DFT results

transition-state theory on rev-vdW-DF2//r²SCAN+rVV10 (no better than guessing on published processes) run on bare Mo(110) versus dried amorphous SiO2, with strained, exposed Si and 1.4 free OH per nm², initial uptake of MoO2Cl2 after the inhibitor (dimethylamino)trimethylsilane (100 Pa; a full layer wherever it stays), precursor pressure of 10 Pa (remark: this method missed its lab check on sticking probabilities; first steps on ideal surfaces, not a film's selectivity; one patch of a glass that a learned potential made; the limits are for a further step that takes 1 s or no time; the slab has a lower form; this approach missed its lab check on selectivity; uptake on Mo(110) may be too high) finished: lower limit of log10 of the uptake rate on Mo(110) over that on dried SiO2 (400 °C) = 6.0, lower limit of log10 of the uptake rate on Mo(110) over that on dried SiO2 (550 °C) = 5.6, upper limit of log10 of the uptake rate on Mo(110) over that on dried SiO2 (400 °C) = 8.2, upper limit of log10 of the uptake rate on Mo(110) over that on dried SiO2 (550 °C) = 9.8